First-principles data

Q: What does transition-state theory on r2SCAN+rVV10 give for the reaction [C2H3O2]* + Ru(tmm)(CO)3 → [C2H3O2]Ru(tmm)(CO)2* + CO (Ru(tmm)(CO)3 = tricarbonyl(trimethylenemethane)ruthenium) at a full inhibitor layer of acetic acid (bound by AcOH → C2H3O2* + ½ H2; 5.6 per nm²) on TiN(100) (clean surface) (1.78 nm² periodic slab, gas held at 10 Pa) (remark: not checked against measurements; from a constrained structure, not a true saddle; the final products' energy is unknown; with estimated vibrations)?
A: The log10 of the net rate per site in s⁻¹ at 150 °C, ignoring competing reactions is -45.1, the log10 of the net rate per site in s⁻¹ at 250 °C, ignoring competing reactions is -36.9 and the log10 of the net rate per site in s⁻¹ at 350 °C, ignoring competing reactions is -31.3.

Task: estimate the DLPNO-CCSD(T)/CBS//B3LYP-D4 plus ωB97M-V/SMD solvation result for the rupture of the Si–O bond of Si(SiH3)3-OH, a molecular model of silicon, by HF in aqueous medium (3 additional explicit water molecules, 1 M etchant, associative mechanism) (remark: this method missed its lab check; in ωB97M-V/SMD it lies below a neighboring minimum, so is no barrier from that side).
Answer: ΔG(TS2, Si–O cleavage + 2 H transfers) vs. separated reactants at 25 °C 81.0 kJ mol⁻¹

Q: What does DFT-r2SCAN give for F in an interstitial position complexed with H in an interstitial position in alpha-gallium(III) nitride (charge 0, Cs symmetry, local vibrational mode: the 2nd highest of 8, a bend or wag of H across its bond to N)?
A: The harmonic ¹⁴N → ¹⁵N isotope shift for an N atom 1.01 Å from the defect H atom is -1.4 cm⁻¹.

Q: What does transition-state theory on r2SCAN+rVV10 give for the reaction Hf(NEtMe)4 → Hf(NEtMe)3* + NEtMe* (Hf(NEtMe)4 = tetrakis(ethylmethylamido)hafnium) at a full inhibitor layer of trimethoxy(propyl)silane (bound by Si(nPr)(OMe)3 → SiC6H15O3* + ½ H2; 1.9 per nm²) on clean (0001) surface of ruthenium (1.57 nm² periodic slab, gas held at 10 Pa) (remark: not checked against measurements; the inhibitors move aside, over an unknown barrier; with estimated vibrations)?
A: The log10(A / s⁻¹) for the reaction from the adsorbed state at 250 °C is 9.7 and the decadic logarithm of the rate coefficient in s⁻¹ for reaction out of the adsorbed state at 250 °C is -12.9.

Task: estimate the r2SCAN on r2SCAN+rVV10 geometries result for a surface O atom (bonded to 2 H and Al; donating an H bond to Cl; 0.2 Å below the adsorbate-free surface's top heavy atom) beside reacted SiMe3Cl (split into C3H9Si (on O) and Cl (with no bond to the surface)) on OH-terminated amorphous Al2O3 (7.2 OH nm⁻²) (adsorbed at a surface density of 0.90 × 10¹⁴ per cm²) (remark: one small patch, and a learned potential made the glass; the surface is metastable, as it has a lower form; other products may be lower).
Answer: ground-state Bader charge of O -1.40 e and final-state Bader charge of O, including the core-hole charge -1.01 e

Task: estimate the ωB97M-V//ωB97X-D3(BJ) result for e + BFI2 → F + BI2+ + 2e (dissociative ionization, gas phase) (remark: not checked against measurements).
Answer: thermodynamic energy threshold E_thr at 0 K 13.75 eV

Q: What does HSE06 (partly with r2SCAN force constants) + T-matrix and Boltzmann transport give for the aluminum monovacancy (V_Al) in zinc-blende aluminum arsenide (-3 charge state, 1 × 10²⁰ defects per cm³, at 300 K within the relaxation time approximation, excluding scattering by free carriers) (remark: the same calculation in r2SCAN missed its lab check on dopants that give free carriers; the defect's scattering is probably a little low; the change in the bonds probably reaches beyond the atoms calculated; a lower structure may have been missed; this charge state may not be the stable one)?
A: The upper cutoff frequency for 50% of the cumulative phonon thermal conductivity is 1.5 THz and the phonon MFP at 50% thermal conductivity accumulation is 340 nm.

Task: estimate the r2SCAN+rVV10//rev-vdW-DF2 result for the bond scission of adsorbed CCH2OH that gives CCHOH* and H* on iridium (111) (remark: the same calculation in rev-vdW-DF2 missed its lab check).
Answer: barrier height from the adsorbed reactant to the transition state 0.43 eV

Task: estimate the scalar-relativistic LDA result for an isolated C⁰–As⁰ atom pair (lowest-lying state found, central collision (b = 0), energy in the centre-of-mass frame) (remark: not checked against measurements).
Answer: minimum internuclear distance at a collision energy of 1000 eV 0.3701 Å and minimum internuclear distance at a collision energy of 3000 eV 0.226 Å

Q: What does DFT-r2SCAN give for W in Im-3m (in tension along [110], other stresses relaxed) (remark: past the first instability in r2SCAN)?
A: The relative change in volume ΔV/V0 under 22.5% tensile strain is 13.0 %, the relative change in volume ΔV/V0 under 25% tensile strain is 14.7 %, the relative change in volume ΔV/V0 under 27.5% tensile strain is 16.3 %, the relative change in volume ΔV/V0 under 30% tensile strain is 18.1 %, the relative change in volume ΔV/V0 under 32.5% tensile strain is 19.8 % and the relative change in volume ΔV/V0 under 35% tensile strain is 21.6 %.

Task: estimate the HSE06 ΔSCF on r2SCAN+rVV10 geometries result for a C atom (bonded to O and Co) of intact adsorbed CoCp(CO)2 on hydroxylated (-111) surface of monoclinic HfO2 with 2.3 terminal and 2.3 bridging OH groups per nm² (adsorbed at a surface density of 0.76 × 10¹⁴ per cm²) (remark: its lab check passed, but had no case like this; a bond of the surface opens; less sure, as electrons probably drifted into a level that the hole pulls down).
Answer: C 1s XPS peak position on a binding-energy scale zeroed at the adsorbate-free surface's vacuum level and calibrated with one measured line 291.97 eV

Task: estimate the rev-vdW-DF2 result for NiAl(110) slab with Al/Ni termination and a CN adsorbate layer (in-plane cell area 0.94 nm²).
Answer: work function at an adsorbate density of 6.4 nm⁻² 5.68 eV, mean Bader partial charge summed over each adsorbate, at 6.4 adsorbates per square nanometer -1.07 e, work function at an adsorbate density of 8.5 nm⁻² 7.04 eV, mean Bader partial charge summed over each adsorbate, at 8.5 adsorbates per square nanometer -0.98 e, work function at an adsorbate density of 9.6 nm⁻² 7.72 eV and mean Bader partial charge summed over each adsorbate, at 9.6 adsorbates per square nanometer -0.92 e

Q: What does ωB97M-V//r2SCAN+rVV10 give for the reaction In (adatom) + Al (top layer) → In (top layer) + Al (adatom) (an adatom's exchange into the top layer) on clean AlN (10-10) facet (A = 1.23 nm² per surface cell) (remark: not checked against measurements)?
A: The reaction energy (ΔE_rxn) is 2.23 eV.

Q: What does DFT-r2SCAN give for a Ga atom (bonded to 4 O; 3.60 Å from the defect) at interstitial H (charge -1; as a hydroxyl; nearest metals Ga at 2.5 Å, Ga at 2.5 Å, Zn at 2.6 Å, Zn at 2.7 Å and Ga at 3.1 Å) in amorphous oxide of Ga and Zn in the atomic ratio 2:1 (remark: such values missed their lab check; a learned potential made the glass; metals trap two of the electrons, and in HSE06 such forms are almost never as stable as charge +1; includes a lasting rearrangement of the glass; the sign means little, as η is near 1)?
A: The ⁷¹Ga QCC (C_Q) is -6.2 MHz and the asymmetry parameter of the nuclear quadrupole interaction is 0.91.

Task: estimate the LAK + Boltzmann transport with a constant relaxation time result for tetragonal Nb2OsB2 in No. 128 (crystal structure from r2SCAN) (remark: the same calculation in r2SCAN missed its lab check on Hall coefficients for a constant mean free path).
Answer: ordinary RH at 295 K (H ∥ a, low-field limit, negative if electron-like) 4.52 ×10⁻¹⁰ m³/C, ordinary Hall coefficient R0 in the low-field limit (T = 295 K, H ∥ c, negative for electrons) -7.83 ×10⁻¹⁰ m³/C and ordinary RH at 295 K (low-field limit, directional average, negative if electron-like) 0.403 ×10⁻¹⁰ m³/C

Q: What does rev-vdW-DF2 give for one N atom in Mo(100) (substitutional site, top surface layer) (N shifts off the site during geometry optimization) (remark: metastable, as the impurity lies lower away from the site)?
A: The perpendicular height of nitrogen measured from the outermost atoms of the clean surface is -1.08 Å, the N displacement from the ideal lattice site is 1.11 Å, the closest nitrogen–molybdenum contact distance is 2.09 Å, the N Bader charge is -1.35 e and the maximum host-atom displacement is 0.44 Å.

Q: What does a collision-limit estimate on r2SCAN-D4//PBE0-D3(BJ) give for the gas-phase reaction CrBr2 → CrBr + Br (remark: not checked against measurements)?
A: The maximum possible log10 k∞ at 200 °C, k∞ in s⁻¹ is -18.8, the maximum possible log10 k∞ at 300 °C, k∞ in s⁻¹ is -12.8 and the maximum possible log10 k∞ at 400 °C, k∞ in s⁻¹ is -8.6.

Q: What does LAK on r2SCAN geometries give for a Ga atom (neighbours O at 1.86, 1.89, 1.89, 1.94 and 2.03 Å; nearest metal Ga at 2.66 Å; 3.52 Å from the defect) at an O vacancy (charge +1; the missing O was bonded to 2 Ga; nearest metals Ga at 1.7 Å, Ga at 1.9 Å, Ga at 3.0 Å, Ga at 3.5 Å and Ga at 3.6 Å) in am-Ga2O3 (remark: a learned potential made the glass; this form is never the stable one in HSE06)?
A: The s-orbital spin population in the atom's PAW sphere is -0.001 electrons, the on-site p spin magnetisation within the PAW radius is -0.001 electrons and the d-orbital spin population in the atom's PAW sphere is 0.000 electrons.

Task: estimate the LAK on r2SCAN geometries result for a Zn atom (bonded to 4 O; 2.58 Å from the defect) at interstitial H (charge -1; as H on metal; nearest metals Zn at 1.6 Å, In at 1.9 Å, Zn at 2.6 Å, Ga at 3.0 Å and In at 3.3 Å) in am-InGaZnO4 (remark: such values missed their lab check; a learned potential made the glass; usually not the lowest form at this charge).
Answer: QCC C_Q for Zn-67 43.7 MHz

Q: What does HSE06 (relaxed in HSE06) give for V_O in amorphous In-Ga-Zn-O (In:Ga:Zn = 1:1:2 at. ratio) (structure 6, 162 atoms per cell, EF = EC, μ = ½E(O2)) (remark: a learned potential made the glass; not checked against measurements)?
A: The E_form,min + E_mig (long-range), charge +2 is 3.85 eV.

Task: estimate the HSE06 ΔSCF on r2SCAN+rVV10 geometries result for a C atom (in C6H10; bonded to 2 C, and to C of the surface) of reacted 3-hexyne (turned into C7H13 (with CH3 from the slab, on Si)) on α-cristobalite SiO2(101) with 2.4 OSiMe3 and 2.4 OH per nm² (coverage 0.61 per nm²) (remark: its lab check passed, but had no case like this; one of several forms of this termination; other products may be lower).
Answer: C 1s XPS peak position on a binding-energy scale zeroed at the adsorbate-free surface's vacuum level and calibrated with one measured line 289.15 eV

Task: estimate the rev-vdW-DF2 on r2SCAN+rVV10 geometries result for one H2O molecule in Y2O3 in non-crystalline form (most favorable site in one cell, center to nearest glass atom 2.17 Å before insertion, shortest contact after insertion 1.32 Å for H–O) (remark: not checked against measurements; a learned potential made the glass; for the intact gas, which may also react with the glass).
Answer: incorporation energy E_inc (free-gas reference, negative means bound) 0.50 eV

Q: What does HSE06 on r2SCAN geometries give for the twin lamella with a thickness of 3d (d = interplanar spacing) on (111) in cubic indium(III) arsenide in No. 216 (both interfaces combined) (remark: the cell has little or no gap)?
A: The change in electron potential energy across the fault in the direction of the cation face is 0.027 eV.

Q: What does transition-state theory on r2SCAN+rVV10 give for the reaction Si-Si + HF → Si-F + H-Si of one molecule with one Si-Si bond in a-SiOₓ (x = 1.75, Si40O70 model) (one bond selected for low TS energy, r = 2.37 Å, CN(attacked Si) = 3 O + 1 Si, CN(leaving Si) = 3 O + 1 Si, angles to the bond at the leaving atom 107°, 110° and 112°) (remark: not checked against measurements; the glass is a bond-switching model; other bonds change too; may be several orders of magnitude too high; the highest of 2 saddles; a higher saddle may lie on the way; no tunnelling or back reaction)?
A: The log10(k/s⁻¹) at 25 °C, with the molecule already next to the bond is -11.6 and the log₁₀ of the pseudo-first-order rate constant per bond in s⁻¹, in equilibrium with gas at 1 bar and 25 °C is -11.6.

Task: estimate the r2SCAN-D4/SMD//B3LYP-D4 result for Si–Si bond breaking by HF attack on Si(SiH3)2(OH)-SiH3 in water (cluster model for Si) (4 additional explicit water molecules, 1 M etchant, associative mechanism) (remark: this method missed its lab check).
Answer: Gibbs free energy of the reactant complex relative to the separated reactants at 25 °C 18.5 kJ mol⁻¹, Gibbs free energy of the first transition state (Si-F bond formation) relative to the separated reactants at 25 °C 65.5 kJ mol⁻¹, Gibbs free energy of the first intermediate (adduct) relative to the separated reactants at 25 °C 57.1 kJ mol⁻¹, free energy of the second transition state (Si–Si bond breaking) with respect to the isolated reactants at 25 °C 90.7 kJ mol⁻¹, Gibbs energy of the 2nd intermediate with respect to the infinitely separated reactants at 25 °C (bond ruptured, new group attached to the centre) 74.6 kJ mol⁻¹ and Gibbs energy ΔG of transition state 3 (hydrogen transfer step) with respect to infinitely separated reactants at 25 °C 68.9 kJ mol⁻¹

Task: estimate the r2SCAN+rVV10 result for o-Hf0.5Zr0.5O2 (Pca2₁, polar) ((001)-oriented film, ε = 0% (biaxial), one Hf16Zr16O64 special quasirandom structure, monodomain, x1 along the long cell axis, x3 along P referenced to fluorite).
Answer: clamped-ion e33 0.64 C/m2, e33 − e33^(0), with e33^(0) the clamped-ion term -2.16 C/m2 and C33 (clamped-ion) 439 GPa

Task: estimate the ωB97M-V//PBE0-D3(BJ) result for gaseous Fe(tfac)2 (tfac: trifluoroacetylacetonato).
Answer: ground-state spin multiplicity 5

Q: What does DFT-r2SCAN give for one oxygen atom captured by a single vacancy in cubic elemental silver in No. 225 (equilibrium vacancies, 1 bar H2O + 1 bar H2, compound formation excluded) (remark: not checked against measurements)?
A: The log10 of the equilibrium concentration of dissolved O in atoms per host atom at 100 °C is -37.7, the log10 of the equilibrium concentration of dissolved O in atoms per host atom at 400 °C is -21.1 and the log10 of the equilibrium concentration of dissolved O in atoms per host atom at 800 °C is -13.2.

Q: What does optB88-vdW//rev-vdW-DF2 give for the reaction of adsorbed N,N'-dimethylacetamidinate with adsorbed N2H4 to give adsorbed N,N'-dimethylacetamidine and adsorbed NH2NH on Cu(111) (HMe-amd: N,N'-dimethylacetamidine, Me-amd: N,N'-dimethylacetamidinate) (remark: the same calculation in rev-vdW-DF2 missed its lab check)?
A: The activation barrier from reactants adsorbed at infinite separation is 0.47 eV.

Q: What does transition-state theory on ωB97M-V//r2SCAN+rVV10 give for (dimethylamino)trimethylsilane adsorbed on Si(100)-(2×1):H with one H per dimer atom (A = 1.18 nm² per cell) (remark: not checked against measurements)?
A: The log10[k_des,mol (s⁻¹)] at 150 °C is 11.9 and the log10[k_des,mol (s⁻¹)] at 250 °C is 12.8.

Task: estimate the rev-vdW-DF2 with HSE06 band edges result for Cu in an interstitial position in alpha-aluminum trifluoride (chemical potentials referenced to the elemental phases) (remark: a lower state may be missing; not checked against measurements).
Answer: defect formation energy with EF halfway between the VBM and CBM 2.42 eV and favoured charge state with the Fermi energy at the middle of the band gap 1 e

Q: What does B2GP-PLYP-D3(BJ)//ωB97X-D3(BJ) give for the gas-phase dissociative electron attachment e⁻ + SiPh(OMe) → Si(OMe)⁻ + Ph (remark: not checked against measurements)?
A: The thermodynamic energy threshold E_thr at 0 K is 3.33 eV.